DFT results

Compound & Space group & Theory & Remark & Result \\
\hline
ZrCaAsPO8 & Cm, #8 & r2SCAN & doubtful & hole mass (harmonic mean over directions) 3.081 m_e \\
Ga2TlCs3O6 & C2/m, #12 & r2SCAN & doubtful & hole mass (harmonic mean over directions) 0.873 m_e \\
Ga2Te2Se & Cc & PBEsol & - & hole mass (harmonic mean over directions) 0.338 m_e; energy of mixing from Ga2Se3 and Ga2Te3 in the Cc structure 5.112 meV/atom \\
BeMgC & F-43m, #216 & r2SCAN+D3(BJ) & - & hole mass (harmonic mean over directions) 0.405 m_e; energy of mixing from Mg2C and Be2C in the Fm-3m structure 226.5 meV/atom \\
SrLi2AsH & Cmcm, #63 & HSE06 & doubtful & hole mass (harmonic mean over directions) 0.379 m_e \\
ordered Ta0.5Nb1.5O5 & Pm, #6 & PBEsol & doubtful & hole mass (harmonic mean over directions) 4.780 m_e \\
FeSrO6I & P312, #149 & r2SCAN+rVV10 & not the ground state; doubtful & hole mass (harmonic mean over directions) 4.148 m_e \\
ordered AlP0.8Sb0.2 & Imm2, #44 & r2SCAN & - & hole mass (harmonic mean over directions) 0.346 m_e; shear modulus (Hill average) 47.37 GPa; Young's modulus (Hill average) 119.1 GPa; Poisson's ratio (Hill average) 0.257; Vickers hardness (empirical estimate) 7.152 GPa; longitudinal speed of sound in a polycrystal 7.108 km/s \\
barium metaniobate & Pbam, #55 & PBEsol & doubtful & hole mass (harmonic mean over directions) 1.824 m_e \\
CaBa2B2S6 & C2/m, #12 & PBEsol & - & hole mass (harmonic mean over directions) 0.646 m_e \\
Pb4MgS2Se3 & R3m, #160 & TASK & - & hole mass (harmonic mean over directions) 0.206 m_e \\
ZrCd2O4 & P4322, #95 & PBEsol & doubtful & hole mass (harmonic mean over directions) 1.650 m_e \\
strontium iron niobate & P21/c, #14 & HISS & not the ground state; doubtful & hole mass (harmonic mean over directions) 0.710 m_e \\
WSTe & Pm & rVV10 & - & hole mass (harmonic mean over directions) 1.350 m_e \\
Ca7Ba2Se3Te6 & Cm, #8 & rev-vdW-DF2 & - & hole mass (harmonic mean over directions) 0.324 m_e \\
ordered Rb2S0.5Se0.5 & R-3m, #166 & PBEsol & doubtful & hole mass (harmonic mean over directions) 2.597 m_e \\